{"formula": "(112̄0)-oriented B₅P₂AsSb₂ surface", "sg": "R3m", "case": "5.2 Å film", "xc": "MS0", "remark": "doubtful: it includes the strain energy of another functional's geometry", "surface energy per unit area [J/m2]": 1.36}
{"formula": "In₂Po₅", "sg": "C2/m", "case": "atomically thin sheet, 1 layer", "xc": "LDA", "E_vac − E_CBM [eV]": 3.87}
{"formula": "CaPtNiGe₂", "sg": "F222", "xc": "PBEsol+DMFT", "largest lasting magnetic moment of any d shell in the paramagnetic regime [μ_B]": 0.118, "largest instantaneous d-shell magnetic moment [μ_B]": 0.984, "mass enhancement factor": 1.176}
{"formula": "(100)-oriented FrCdP surface", "sg": "P4/nmm", "case": "11.2 Å film", "xc": "HSEsol+SOC", "remark": "doubtful: it includes the strain energy of another functional's geometry", "surface energy per unit area [J/m2]": 0.44}
{"formula": "CsAg₃Se₂", "sg": "C2/m", "xc": "GW (G0W0 from r2SCAN)", "computed lowest direct band-gap energy E_dir [eV]": 0.942}
{"formula": "HfMn₈Al₃", "sg": "P3m1", "case": "neutral Al vacancy (VAl) (next to 4 Al and 12 Mn), 36-atom cell, from the pure elements", "xc": "PET-OMat-S (machine-learned potential)", "E_form [eV]": 3.21}
{"formula": "Hf₃ZrO₈", "sg": "I4̄2m", "xc": "HSE06", "mean atomic volume [A^3/atom]": 10.9}
{"formula": "Pd₇Ag₂", "sg": "P3̄1m", "xc": "SevenNet-l3i5 (machine-learned potential)", "mean atomic volume [A^3/atom]": 15.9}
{"formula": "Fe₅Pt₄Pd", "sg": "P4/mmm", "xc": "PET-OMat-S (machine-learned potential)", "isotropic shear modulus μ (Hill approximation) [GPa]": 136.7, "Young's modulus E in the Hill approximation [GPa]": 322.4, "elastic modulus C11 [GPa]": 410.2, "elastic modulus C12 [GPa]": 24.02, "elastic modulus C13 [GPa]": 101.4, "elastic modulus C33 [GPa]": 246.7}
{"formula": "FeCo₃Al₂", "sg": "P4/mmm", "case": "Ni at the Co position (NiCo) (8-fold site), 1 in 12", "xc": "HSEsol", "largest local magnetic moment (spin contribution) [μ_B]": 3.227}
{"formula": "Al₂MnWO₈", "sg": "Cmmm", "case": "Cd at the Al position (CdAl), 1 in 4", "xc": "TASK", "computed largest eigenvalue gap in the neighborhood of the Fermi level [eV]": 0.454, "computed highest occupied to lowest unoccupied eigenvalue gap [eV]": 0.000}
{"formula": "(111)-oriented Cs₂BiF₆ surface", "sg": "Fm3̄m", "case": "16.1 Å film", "xc": "HSE06", "remark": "doubtful: the average over energy may be far from the value at the Fermi level itself, and can even change the other way", "DOS within ~0.2 eV of E_F [states/eV per atom]": 0.520}